At the rev-vdW-DF2 level, the band of the O-H stretch of weakly hydrogen-bonded OH bonded to Si (one mode per cell) at the reacting site before the step La-O-H* + Hf(NMe2)4 → La-O-Hf(NMe2)3* + HNMe2 (earlier: LaCp3 binds at O-H and loses Cp as CpH, then H2O replaces the grafted group's Cp with OH, releasing CpH (twice)) on (101) surface of α-cristobalite SiO2 with 4.9 Q³ silanols/nm² (computational cell 1.6 nm² in area) (remark: other bonds also changed, which the equation doesn't show) shows an average length of the stretching bonds of 0.976 Å.